| crystal | space group | case | functional | result |
|---|---|---|---|---|
| HfMn6Sn6 | P6/mmm | (10-11) surface, 8.2 Å film | AM05 | DOS near E_F (about ±0.2 eV) 0.657 states/eV per atom; spin polarisation near the Fermi level 5.45 %; highest spin moment of any atom 2.955 μ_B |
| Pt3Zn2 | R-3m | (10-11) surface, 9.7 Å film | hybrid DFT (HSE06) | DOS near E_F (about ±0.2 eV) 0.394 states/eV per atom |
| MnAu3 | - | (100) film, about 8 Å thick, with Ag for the outermost Au | WC | DOS near E_F (about ±0.2 eV) 0.530 states/eV per atom; highest spin moment of any atom 4.378 μ_B |
| Ta-Mn-Ru compound Ta2MnRu | P4/mmm | (110) facet, d_slab = 8.7 Å | optPBE-vdW | DOS near E_F (about ±0.2 eV) 0.684 states/eV per atom; highest spin moment of any atom 0.000 μ_B |